DFT results

formula & system & theory & remark & NQCC C_Q for ¹⁷O [MHz] \\
\hline
a-InGaZnO$_4$ (cooling rate 270 K/ps) & O atom (bonded to 3 Ga; to 3 Ga and 1 Zn without the defect; 3.71 Å from the defect) at an O vacancy holding two H (charge +2; as one H on metal and a hydroxyl; the missing O was bonded to 2 Ga and 1 Zn; nearest metals Ga at 1.8 Å, Zn at 1.9 Å, Ga at 2.4 Å, In at 2.8 Å and Zn at 3.6 Å) & HSE06 on r²SCAN geometries & such values missed their lab check; a learned potential made the glass; includes a lasting rearrangement of the glass; the sign means little, as η is near 1 & -4.47 \\